(2,4-dimethylpentadienyl)(ethylcyclopentadienyl)ruthenium adsorbed on bare Ru(0001), coverage 0.99 per nm², intact
functional: r2SCAN+rVV10
remark: partly dissociated, with a bond stretched by over 18%
shortest adsorbate Ru–surface Ru bond length: 2.58 angstrom
shortest C-Ru bond length between adsorbate and surface: 2.14 angstrom
shortest H-Ru bond length between adsorbate and surface: 1.82 angstrom
largest change in Ru-C bond length on adsorption: 0.802 angstrom
largest change in C-H bond length on adsorption: 0.105 angstrom
maximum change in C–C bond length upon adsorption: 0.075 angstrom